DFT results

| Compound | System | Functional | Remark | Bader atomic charge q(Ta) in the electronic ground state [e] | Bader charge of Ta with the core hole (hole charge included) [e] |
|---|---|---|---|---|---|
| distorted, bare (100) slab of cubic TaN | surface Ta atom (bonded to 5 N, and to N and Si of the adsorbate; 0.4 Å below the adsorbate-free surface's top heavy atom) beside reacted SiH3(NiPr2) (split into C6H16NSi (on N and Ta) and H (on Ta)), surface coverage 0.65 nm⁻² | r2SCAN on r2SCAN+rVV10 geometries | the thin slab distorts; the surface is metastable, as it has a lower form; other products may be lower | 1.71 | 1.18 |
| bare Ta(110) | surface Ta atom (bonded to 10 Ta, and to Cl and Al of the adsorbate; 0.1 Å above the adsorbate-free surface's top heavy atom) beside reacted AlCl3 (split into Al (on Ta) and 3 × Cl (on Ta)), coverage 0.81 per nm² | r2SCAN on r2SCAN+rVV10 geometries | other products may be lower | 0.09 | -0.72 |